Simulation summary

According to transition-state theory on r2SCAN+rVV10 (no better than guessing on published processes), the initial uptake of tricarbonyl(trimethylenemethane)ruthenium after the inhibitor 1,3-dimethylimidazol-2-ylidene (100 Pa; a full layer wherever it stays) on bare Ru(0001) versus methylated amorphous SiO2 (a model of SiOCH), with 2.8 Si-CH3 and 1.4 OH per nm² (precursor at 10 Pa) (remark: this method missed its lab check on sticking probabilities; first steps on ideal surfaces, not a film's selectivity; one patch of a glass that a learned potential made; the limits are for a further step that takes 1 s or no time; the slab may have a lower form; this approach missed its lab check on selectivity; uptake on Ru(0001) may be too low; uptake on SiOCH may be too low) has a lower limit of log10 of the uptake rate on Ru(0001) over that on SiOCH (250 °C) of -29.5, a lower limit of log10 of the uptake rate on Ru(0001) over that on SiOCH (350 °C) of -24.9, a upper limit of log10 of the uptake rate on Ru(0001) over that on SiOCH (250 °C) of -28.1 and a upper limit of log10 of the uptake rate on Ru(0001) over that on SiOCH (350 °C) of -21.6.